* aqueous [Zr(C6H5O3)(OH)3(H2O)] complex, distorted octahedral, singlet, ligand bound by 1 carbonyl O and 1 phenolic O; ligand, in any protonation state: maltolate: B3LYP-D4/C-PCM with no outer waters O-H bond length of the most positive H 0.971 Å, zero-point energy 424.3 kJ/mol, coordination number of Zr 6
* Co2Si (space group Pnma, orthorhombic), randomly located oxygen interstitial defects (O_i), 6.2 per 100 host sites, ferromagnetic initial configuration: GGA-PBEsol (remark: any ferromagnetism of this host is weak, and may not be real) density of states at the Fermi level 0.77 states/(eV atom)
* fluorinated rutile SnO2 (110) facet with 9.3 × 10¹⁴ F atoms/cm², reaction Sn* + THF(g) → Sn(THF)* at a top Sn atom (originally bonded to 5 O and 1 F), periodic surface cell, 1.29 nm² in area: HSE06-D3(BJ)//r2SCAN+rVV10 (remark: not checked against measurements; a state may be metastable; sensitive to the slab's thickness) reaction energy of the ligand's uptake 0.94 eV
* ZrO2 (space group P42/nmc, tetragonal), mode I cleavage on (101), tetragonal structure, split between layers separated by 1.17 Å, exposing O on each face: r²SCAN (remark: on a k-mesh that may miss the band edges) computed band gap (at a rigid opening of 0.15 Å) 4.54 eV, computed band gap (at a rigid opening of 0.3 Å) 4.44 eV, computed band gap (at a rigid opening of 0.39 Å) 4.37 eV, computed band gap (at a rigid opening of 0.45 Å) 4.33 eV, computed band gap (at a rigid opening of 0.6 Å) 4.26 eV, computed band gap (at a rigid opening of 0.8 Å) 4.16 eV
* gas–solid reaction 5 TiCl4(g) + 32 SiHCl3(g) → Ti5Si3(s) + 29 SiCl4(g) + 16 H2(g): r2SCAN+rVV10//rev-vdW-DF2 (remark: this method missed its lab check, putting depositions too far uphill) electronic reaction energy 2.83 eV, reaction free energy with each gas at 1 bar (200 °C) 1.08 eV, reaction free energy with each gas at 1 bar (300 °C) 0.84 eV, reaction free energy with each gas at 1 bar (400 °C) 0.58 eV
* Cl-for-O substitution in amorphous In-Ga oxide with 3 In to every 1 Ga, O site originally coordinated by two Ga at 1.84 and 1.98 Å and two In at 2.24 and 2.43 Å: HSE (remark: a learned potential made the glass; not checked against measurements; one site in one model; includes a lasting rearrangement of the glass) Fermi level, counted upwards from the conduction band minimum, at which the ion takes two electrons and parts into a neutral O vacancy and a distant ion (charge +1) 0.99 eV
* elementary step Ir(PF3)* → PF3* + Ir* on an Si-terminated IrSi(011) slab (lattice setting b < a < c) carrying 16.5 preadsorbed Si per nm², slab area 1.57 × 10⁻¹⁴ cm² per cell: harmonic transition-state theory on RPBE//rev-vdW-DF2 (remark: the surface itself rearranges; only an estimate, as no saddle converged) log10 of the backward rate constant in s⁻¹ (300 °C, per site at unit coverages) 11.9
* Ru-site Nb in amorphous Ru46W28N26, average over sites: PBEsol on r2SCAN geometries (remark: not checked against measurements; a learned potential made the glass; only 2 sites gave a value) substitution energy (against bulk Nb and bulk Ru) -1.24 eV
* gaseous ReO3Cl, name: chlorotrioxorhenium: binary-encounter-Bethe (BEB) theory on Hartree-Fock orbitals with an ωB97M-V threshold (remark: not checked against measurements) electron-impact ionization rate coefficient (Maxwellian electrons, kT = 2 eV) 5e-17 m³/s, electron-impact ionization rate coefficient (Maxwellian electrons, kT = 3 eV) 7e-16 m³/s
* periclase (MgO), N–vacancy complex (N_O–V_Mg), charge +1, spin 1, about Cs symmetry, nucleus: Mg with 6 O at 2.03 to 2.26 Å, 2.81 Å from the atom with the most spin, mean of 2 alike: PBEsol on HSE06 geometries (remark: the isotropic part lacks core polarization) isotropic ²⁵Mg hyperfine coupling a -1.50 MHz, axial ²⁵Mg hyperfine coupling b (A∥ = a + 2b) -0.29 MHz
* pristine GaN (10-10) facet, surface Ga atom (bonded to 3 N, and to C of the adsorbate; 0.1 Å above the adsorbate-free surface's top heavy atom; one of 2 alike) beside reacted AlEt3 (split into C2H5Al (on Ga and N) and 2 × C2H5 (on Ga)), 1.01 nm⁻² coverage: r2SCAN+rVV10 (remark: other products may be lower) shortest bond length Ga-N 1.96 Å, longest bond length Ga-N 2.03 Å, bond length Ga-C (to the adsorbate) 1.99 Å
* gaseous CuCl(NMe3), name: chloro(trimethylamine)copper: G0W0@ωB97X-D3(BJ)//ωB97X-D3(BJ) (remark: not checked against measurements) binding energy of occupied level 7 (counted from the highest, with levels of like energy grouped) 14.3 eV, binding energy of occupied level 8 (counted from the highest, with levels of like energy grouped) 14.6 eV, binding energy of occupied level 9 (counted from the highest, with levels of like energy grouped) 15.4 eV, binding energy of occupied level 10 (counted from the highest, with levels of like energy grouped) 17.3 eV, binding energy of occupied level 11 (counted from the highest, with levels of like energy grouped) 17.8 eV, binding energy of occupied level 12 (counted from the highest, with levels of like energy grouped) 21.3 eV